Calculated properties

Crystal & Symmetry & Method & Remark & Energy of formation [eV per atom] & measured \\
\hline
zinc dibromide (ZnBr$_2$) & I4$_1$/acd & revTPSS & it relaxed far from the starting structure & -0.87 & formation enthalpy -328.7 kJ/mol (298 K) \\
Na2CdSnS4 & C2 & r²SCAN & - & -0.95 & - \\